DFT results

Ba3Sr3TiO8 (space group C2/m) by WC (remark: doubtful: it includes the strain energy of another functional's geometry) => formation enthalpy -3.01 eV per atom
LaYPS (space group R3m), neutral native Y interstitial, 52-atom host supercell, chemical potentials taken from the elemental phases by r2SCAN meta-GGA => defect formation enthalpy ΔHf 4.93 eV